First-principles data

the study of a defect (r²SCAN, against HSE06's band edges, with one trapped carrier's self-interaction removed) run on silver bismuth tungstate in C2/m, no. 12, nitrogen atom occupying an oxygen lattice site finished: E_f(defect) at EF = (EV + EC)/2 for the most favorable chemical potentials = 3.87 eV
the study of a defect (r²SCAN+rVV10, against HSE06's band edges, with one trapped carrier's self-interaction removed) run on AgMg2InTe4 in I-42m, P on Te's site finished: E_f(defect) at EF = (EV + EC)/2 for the most favorable chemical potentials = 0.93 eV
the study of a defect (r²SCAN, against HSE06's band edges) run on HfZrO4 in P21/c, Bi on Hf's site finished: E_f(defect) at EF = (EV + EC)/2 for the most favorable chemical potentials = 0.50 eV
the study of a defect (r²SCAN+rVV10, against HSE06's band edges) run on B3 magnesium selenide, chlorine atom occupying a selenium lattice site finished: E_f(defect) at EF = (EV + EC)/2 for the most favorable chemical potentials = -0.08 eV